Crystal, System, Theory, Remark, I 3d5/2 core-electron binding energy shift (ΔCEBE) relative to I bound to Si in an isolated SiH2I2 molecule [eV]
hydroxylated w-ZnO(0001) with a bridging OH coverage of 5.6 nm⁻², "I atom (bonded to Si) of intact adsorbed SiH2I2, coverage 0.92 per nm²", HSE06 ΔSCF on r2SCAN+rVV10 geometries, "not checked against measurements; the slab has an unscreened polarization field; at best metastable, as a reacted form is lower; a bond of the surface opens", -3.34